Calculated properties

Compound, Space group, System, Theory, Calculated bandgap [eV]
In2AlP2As, Cm, -, mBJ, 1.73
PtRhAl2, I-4m2, on the lattice of PtNiAl2, HSE, 0.00